First-principles data

r2SCAN+rVV10 with HSE06 band edges run on I-42d CaGeN2(100) on P-3m1 BaMg2P2(10-11) finished: valence band offset ΔEv (positive if lower in the substrate) = -1.38 eV, conduction band offset ΔEc (positive if lower in the substrate) = 0.873 eV